## Mo (Im-3m), Al-C pair (Al on Mo's site and interstitial C), 108-site supercell, 1.90 Å apart, sharing 4 host neighbours, C beside 5 Mo
r2SCAN meta-GGA results
nearest C–Mo separation: 1.96 Å